Computed values

Gd-for-Al substitution at the (10-10) 180° domain wall of wurtzite-structure AlN (IDB* zigzag inversion boundary, net charge 0 on the defect, defect density on the wall 1 per 185 Å², wall moving as a whole flat front) was studied in PBEsol on r2SCAN+rVV10 geometries (remark: not checked against measurements), where its barrier for the wall to step through the defect (easier direction) equals 5.520 eV, its barrier for the wall to step through the defect (harder direction) equals 5.665 eV, its highest overall climb for the wall to pass the defect (easier direction) equals 5.648 eV, its highest overall climb for the wall to pass the defect (harder direction) equals 5.665 eV and its barrier for the same area of wall without the defect equals 5.594 eV.